Computed values

r2SCAN+rVV10 gives the reaction benzaldehyde → C7H5O* + H* (by C-H scission) on bare Ru(0001) (1.01 nm² cell) a Bader charge of the reacting Ru atom at the transition state of 0.09 e, a Bader charge of the reacting C atom at the transition state of 0.60 e and a Bader charge of the reacting H atom at the transition state of -0.07 e.